RhGe (Pnma)
functional: r2SCAN
bulk modulus: 169 GPa

Ti2Fe2CoIrAl2 (P-4m2)
functional: r2SCAN
bulk modulus: 218 GPa

LaInF6 (Fm-3m)
functional: r2SCAN
bulk modulus: 76 GPa

ordered Sr0.5Ca0.5Mg (Fm-3m)
functional: r2SCAN
bulk modulus: 23 GPa

Sr2TiSnO6 (Fm-3m)
functional: r2SCAN
bulk modulus: 177 GPa

Lu2CoB6 (Pbam)
functional: r2SCAN
bulk modulus: 195 GPa

RhZn5 (Immm)
functional: r2SCAN
bulk modulus: 135 GPa

Ca3LaAu4 (Im-3m)
functional: r2SCAN
bulk modulus: 62 GPa

Rh2ZnGa (Fm-3m)
functional: r2SCAN
bulk modulus: 209 GPa

ScAuGe (P6_3mc)
functional: r2SCAN
bulk modulus: 112 GPa

CuMnGeS4 (Imma)
functional: r2SCAN
bulk modulus: 81 GPa

Pd7Zn (I4/mmm)
functional: r2SCAN
bulk modulus: 179 GPa